gaseous La(NH2)(NMe2)2, name: amidobis(dimethylamido)lanthanum by B2GP-PLYP-D3(BJ)//ωB97X-D3(BJ) (remark: not checked against measurements) → vertical ionization energy 7.28 eV, adiabatic ionization energy 6.65 eV, EA_vert 0.16 eV, AEA 0.29 eV, vertical detachment energy of the anion 0.44 eV
gaseous TeH(NiPr2), name: (diisopropylamido)hydridotellurium by ωB97M-V//ωB97X-D3(BJ) (remark: not checked against measurements) → vertical ionization energy 8.04 eV, EA_ad (anion is a loosely bound fragment complex) 0.80 eV, vertical photodetachment energy of the anion (loosely associated fragments) 2.29 eV